## (11$\bar{2}$2)-oriented SSb$_3$Zr$_5$ surface in P6$_3$/mcm, no. 193
RPBE results
energy of hydrogen adsorption with the revised Perdew–Burke–Ernzerhof (RPBE) functional: -0.81 eV